| compound | space group | system | method | remark | surface energy γ [J/m²] |
|---|---|---|---|---|---|
| Pd4Si | P4/nbm | (100) surface, 11.0 Å film | HSE | doubtful: it includes the strain energy of another functional's geometry | 1.62 |
| ScHfP2 | R-3m | (10-10) surface, 6.4 Å film | GGA-PBEsol | - | 2.24 |
| TlNbOF4 (100) | C2 | slab thickness = 4.6 Å | r²SCAN | - | 0.16 |
| BaCaPt (100) | P4/nmm | slab thickness = 7.1 Å | HSE | doubtful: it includes the strain energy of another functional's geometry | 0.42 |
| LaGaSe2 | Pmc21 | (110) surface, 10.2 Å film | r²SCAN | - | 0.69 |
| Na2CrO4 | I-42m | (100) surface, 13.8 Å film | HSE | - | 0.29 |
| alpha-TiPt (110) | - | slab thickness = 8.2 Å | HSE | doubtful: it includes the strain energy of another functional's geometry | 2.06 |
| PbSnSTe (010) | Cm | slab thickness = 6.4 Å | PET-OMat-S (machine-learned potential) | - | 0.34 |
| Y2RuF2 (100) | I4/mmm | slab thickness = 12.2 Å | r²SCAN | - | 1.25 |
| K2HgTe2 | C2/m | (010) surface, 10.6 Å film | PET-OMat-S (machine-learned potential) | - | 0.09 |
| Hf5RhSb2 (101) | I4/mcm | slab thickness = 4.9 Å | PET-MAD-S 1.6 (machine-learned potential) | - | 1.48 |
| Ca2Zn3Ge (010) | Pmc21 | slab thickness = 7.7 Å | PET-OMat-S (machine-learned potential) | - | 0.80 |